Calculated properties

According to r²SCAN on HSE06 geometries, the (Si_Zr–V_O) defect complex in monoclinic zirconia (charge +1, spin 1/2, on the O site with 3 Zr at a mean 2.09 Å, about C1 symmetry, nucleus: O with 4 Zr at 2.16 to 2.35 Å, 5.96 Å from the atom with the most spin) (remark: this charge is never the stable one; in a test radical the isotropic part was over 25% off the all-electron value) has an isotropic ¹⁷O hyperfine coupling a of -19.2 MHz and an axial ¹⁷O hyperfine coupling b (A∥ = a + 2b) of -1.33 MHz.